Simulation summary

Q: What does B3LYP-D4/C-PCM with no outer waters give for [SnF₂(OH)₂(H₂O)₂] in water (singlet octahedral complex)?
A: The bond length from Sn to F is 1.993 Å, the bond length from Sn to hydroxide is 2.006 Å, the shortest bond length from Sn to water is 2.236 Å and the longest bond length from Sn to water is 2.246 Å.

Q: What does B3LYP-D4/C-PCM with no outer waters give for [SnF(OH)(H₂O)₂] in water (seesaw geometry, singlet state)?
A: The bond length from Sn to F is 2.065 Å, the bond length from Sn to hydroxide is 2.088 Å and the bond length from Sn to water is 2.582 Å.